At the HSE06-D3(BJ)//r²SCAN+rVV10 level, the reaction O-H* + Y(MeCp)3 → O-Y(MeCp)2* + MeCpH (Y(MeCp)3 = tris(methylcyclopentadienyl)yttrium) at a full inhibitor layer of (dimethylamino)trimethylsilane (bound by SiMe3(NMe2) + H* → SiC3H9* + C2H7N; 2.5 per nm²) on non-crystalline HfO2 with 6.7 surface OH groups per square nanometer (simulation cell cross-section 1.19 nm²) (remark: not checked against measurements; a surface atom is drawn up, over an unknown barrier; one patch of a glass that a learned potential made) shows a final-state energy with products adsorbed, relative to reactants at infinite separation of 0.97 eV and a ΔE_rxn (separated reactants → separated products) of 1.64 eV.
According to transition-state theory on r²SCAN+rVV10, the reaction CoCp2 → C10H9Co* + H* (by C-H scission; CoCp2 = bis(cyclopentadienyl)cobalt) at a full inhibitor layer of (dimethylamino)trimethylsilane (bound by SiMe3(NMe2) → SiC5H14N* + ½ H2; 1.9 per nm²), less one molecule per cell, on bare (0001) face of ruthenium (1.57 nm² supercell, gas pressure 10 Pa) (remark: not checked against measurements; an unconfirmed saddle; assumes that the H is carried off; with estimated vibrations) has a log10 of the net turnover frequency in s⁻¹ at 150 °C, neglecting competing reactions of 4.3, a log10 of the net turnover frequency in s⁻¹ at 250 °C, neglecting competing reactions of 4.2 and a log10 of the net turnover frequency in s⁻¹ at 350 °C, neglecting competing reactions of 4.2.
At the transition-state theory on rev-vdW-DF2//r²SCAN+rVV10 level, MoCl5 adsorbed on a full inhibitor layer of FC6H4NH2 (bound by FC6H4NH2 → C6H5NF* + ½ H2; 2.7 per nm²), less one molecule per cell, on bare W(110) (1.48 nm² cell) (remark: not checked against measurements; with estimated vibrations) shows an Arrhenius activation energy of molecular desorption at 400 °C of 4.57 eV, a base-10 logarithm of the rate constant for desorption of the intact molecule in s⁻¹ at 250 °C of -25.3, a base-10 logarithm of the rate constant for desorption of the intact molecule in s⁻¹ at 400 °C of -15.5 and a base-10 logarithm of the rate constant for desorption of the intact molecule in s⁻¹ at 550 °C of -9.3.
According to transition-state theory on rev-vdW-DF2//r²SCAN+rVV10, the reaction [C4H10O3Si]* + Ru(tmm)(CO)3 → [C4H10O3Si]Ru(tmm)(CO)2* + CO (Ru(tmm)(CO)3 = tricarbonyl(trimethylenemethane)ruthenium) at a full inhibitor layer of butyltrihydroxysilane (bound by Si(nBu)(OH)3 → SiC4H11O3* + ½ H2; 5.4 per nm²), less one molecule per cell, on bare (111) face of copper (1.48 nm² supercell, gas pressure 10 Pa) (remark: not checked against measurements; a lower path may exist; from a constrained structure, not a true saddle; the final products' energy is unknown; the reference layer relaxed to a lower form; with estimated vibrations) has a log10 of the net turnover frequency in s⁻¹ at 150 °C, neglecting competing reactions of -45.8, a log10 of the net turnover frequency in s⁻¹ at 250 °C, neglecting competing reactions of -37.3 and a log10 of the net turnover frequency in s⁻¹ at 350 °C, neglecting competing reactions of -31.4.
According to transition-state theory on rev-vdW-DF2//r²SCAN+rVV10, bis(acetylacetonato)dicarbonylruthenium adsorbed on a full inhibitor layer of butanethiol (bound by BuSH → C4H9S* + ½ H2; 5.6 per nm²), less one molecule per cell, on bare TiN(100) (1.78 nm² cell, gas at 10 Pa) (remark: not checked against measurements; its electronic state is in doubt; the reference layer relaxed to a lower form; with estimated vibrations) has a log10 of the equilibrium fractional coverage by the intact molecule at 250 °C, ignoring reactions of -11.0.
At the HSE06-D3(BJ)//r²SCAN+rVV10 level, the reaction O-H* + HfCp(NMe2)3 → O-Hf(C5H5)(NMe2)2* + HNMe2 (HfCp(NMe2)3 = (cyclopentadienyl)tris(dimethylamido)hafnium) at a full inhibitor layer of (dimethylamino)dimethyl(octyl)silane (bound by SiMe2(nOct)(NMe2) + H* → SiC10H23* + C2H7N; 2.8 per nm²) on amorphous SiO2 with 4.1 OH per nm² (1.45 nm² cell) (remark: not checked against measurements; from a constrained structure, not a true saddle; one patch of a glass that a learned potential made; the slab has a lower form) shows a transition-state level, with the zero of energy at the separated reactants of 3.87 eV, a barrier height measured from the adsorbed state of 4.95 eV and a shift of the transition-state energy by the inhibitor, inhibited less uninhibited surface, each at its best site of 5.54 eV.